First-principles data

compound	symmetry	theory	formation energy [eV/atom]
Hf2Nb2C3N	Pmmm	PET-OMat-S (machine-learned potential)	-0.95